At the MS-PBEl level, AuSb(010) (Pnma) (slab thickness = 7.6 Å) shows a WF of 4.47 eV.
According to optPBE-vdW, Ti3MoCo2Si3(010) (Amm2) (slab thickness = 10.7 Å) has a WF of 4.22 eV.
According to HSE06, a thin (001)-oriented layer of Ti5O2 (around 8 angstroms thick, outermost titanium swapped out for zirconium) has a WF of 2.88 eV.
At the GGA-PBEsol level, LaRh2SbAs(100) (P4/nmm) (slab thickness = 4.4 Å) shows a WF of 3.90 eV.
According to HSEsol, MgRhIn2(001) (Cmcm) (slab thickness = 16.8 Å) has a WF of 3.94 eV.
According to r²SCAN, a thin (10-10)-oriented layer of Zr6PdSe2 (≈13-Å-thick layer with the outermost Zr substituted by Hf, indices in the ordered crystal's lattice basis) has a WF of 3.71 eV.
At the GGA-PBEsol level, LaPd2GeSb(110) (P4/nmm) (slab thickness = 8.9 Å) shows a WF of 4.13 eV.
At the r2SCAN+SOC level, ordered In0.6Ga0.4Te(110) (I4/mmm) (slab thickness = 6.1 Å) shows a WF of 4.45 eV.
At the HSE06 level, a thin (100)-oriented layer of CaZn2GaSi (≈8-Å-thick layer with the outermost Ca substituted by Ba, indices in the ordered crystal's lattice basis) shows a WF of 3.35 eV.
According to BEEF-vdW, the (001) surface of In3Te (Pnma) (6.5 Å film) has a WF of 4.12 eV.
According to r²SCAN, Pd8In(110) (I4/mmm) (slab thickness = 17.6 Å) has a WF of 4.98 eV.
At the vdW-DF3-opt1 level, the (001) surface of Co4GaSe8 (F-43m) (5.0 Å film) shows a WF of 5.18 eV.
According to HSE06, ordered Ba0.5Sr0.5AgZn(11-20) (P-3m1) (slab thickness = 9.2 Å) has a WF of 2.93 eV.
At the r²SCAN level, Heusler HfPd2Sn(110) (slab thickness = 9.2 Å) shows a WF of 4.28 eV.
According to r²SCAN, a thin (110)-oriented layer of Ir4Zn5 (≈11-Å-thick layer, film plane {100} in the underlying cubic frame, outermost Zn exchanged for Li) has a WF of 4.48 eV.
At the optPBE-vdW level, the (100) surface of WCr5 (C2/m) (8.6 Å film) shows a WF of 4.43 eV.
At the HISS+SOC level, a thin (100)-oriented layer of ScAuAg (thickness ≈ 9 Å) shows a WF of 3.93 eV.
At the GGA-PBEsol level, the (111) surface of Ti6In2N (Fm-3m) (4.8 Å film) shows a WF of 4.59 eV.
At the BEEF-vdW level, LaAuZn2(001) (Cmcm) (slab thickness = 10.1 Å) shows a WF of 4.05 eV.
At the HSE06 level, Ti6VRh5(010) (Cmmm) (slab thickness = 12.9 Å) shows a WF of 4.46 eV.
According to r2SCAN+D3(BJ), Zr3NbC2N2(11-20) (P-6m2) (slab thickness = 4.8 Å) has a WF of 3.49 eV.
According to GGA-PBEsol, the (110) surface of MnFe3PtPd (Pmm2) (6.4 Å film) has a WF of 4.93 eV.
According to HSE06, Y2ZrIr3(10-10) (P6_3/mmc) (slab thickness = 9.8 Å) has a WF of 3.35 eV.
According to BEEF-vdW, the (11-20) surface of CoPdNi2 (P-6m2) (7.7 Å film) has a WF of 4.79 eV.
According to LDA, VWAsP(010) (Pmn2_1) (slab thickness = 11.4 Å) has a WF of 4.82 eV.
According to rVV10, a 2D sheet of ordered Zr0.25Ti0.75Te2 (R-3m) (number of layers: 1) has a WF of 5.00 eV.
According to r²SCAN, Pd5Au2Zn2(001) (C2/m) (slab thickness = 11.3 Å) has a WF of 5.01 eV.
According to TASK, the (001) surface of Sc3GeS2 (Immm) (22.3 Å film) has a WF of 1.81 eV.
According to GGA-PBEsol, YbFe2(10-10) (P6_3/mmc) (slab thickness = 4.3 Å) has a WF of 2.94 eV.
According to r2SCAN+D3(BJ), Ag7Al3(110) (Pmm2) (slab thickness = 9.4 Å) has a WF of 4.48 eV.
At the SCAN+rVV10 level, a 2D sheet of Ni2Al2Se5 (P-3m1) (number of layers: 1) (remark: not the ground state; doubtful) shows a WF of 3.89 eV.
According to r2SCAN+SOC, Nb5In2(001) (C2/m) (slab thickness = 14.7 Å) has a WF of 3.81 eV.